Simulation summary

CH₃C(O)₂CHC(C)O* → CH₃C(O)O* + CHC(C)O* on Ir(100) was studied in harmonic transition-state theory on RPBE//rev-vdW-DF2, where its log10 of the forward rate coefficient in s⁻¹ at 200 °C equals 6.7, its log10 of the forward rate coefficient in s⁻¹ at 300 °C equals 7.9, its log10 of the forward rate coefficient in s⁻¹ at 400 °C equals 8.8 and its log10 of the backward rate constant in site⁻¹ s⁻¹ at 300 °C and unit coverages equals -3.8.
Within harmonic transition-state theory on r2SCAN+rVV10//rev-vdW-DF2, the reaction MoH2Cp2* → MoHCp2* + H* on Mo(321) precovered with 10.8 H per nm² (lateral cell area: 1.67 nm²) (remark: the same calculation in rev-vdW-DF2 missed its lab check on clean surfaces' barriers; an adsorbate's ring lies on the surface, and has nearly left its metal; may be too fast, as any rise to the separated fragments isn't counted) is found to have a log10 of the forward rate coefficient in s⁻¹ at 200 °C of 12.5, a log10 of the forward rate coefficient in s⁻¹ at 300 °C of 12.5 and a log10 of the forward rate coefficient in s⁻¹ at 400 °C of 12.5.
the splitting of surface-bound Ta(CH₃)₂(NH)Cl₂ into surface-bound Ta(CH₃)(NH)Cl₂ and CH₃ on the nitrogen-terminated (101̄1) face of the epsilon phase of TaN was studied in harmonic transition-state theory on RPBE//rev-vdW-DF2, where its log10 of the forward rate coefficient in s⁻¹ at 200 °C equals 5.3, its log10 of the forward rate coefficient in s⁻¹ at 300 °C equals 6.7 and its log10 of the forward rate coefficient in s⁻¹ at 400 °C equals 7.7.
the reaction Rh(MeCp)(chd)* + O* → Rh(cyclo[CH2CHCHCHCHCH])(MeCp)* + OH* on Rh(100) (chd: 1,3-cyclohexadiene) was studied in harmonic transition-state theory on optB88-vdW//rev-vdW-DF2 (remark: the same calculation in rev-vdW-DF2 missed its lab check on barriers; an adsorbed state has a lower form, perhaps behind a barrier; a lower minimum lies just before the saddle), where its log10 of the forward rate constant in s⁻¹ at 200 °C, per site at unit coverages equals 13.0, its log10 of the forward rate constant in s⁻¹ at 300 °C, per site at unit coverages equals 13.1 and its log10 of the forward rate constant in s⁻¹ at 400 °C, per site at unit coverages equals 13.1.